Calculated properties

Cu2SnSeS2 (Cmc21, orthorhombic)
functional: DFT (r2SCAN)
450 nm reflectance: 28 %
550 nm reflectance: 31 %
633 nm reflectance: 34 %
650 nm reflectance: 34 %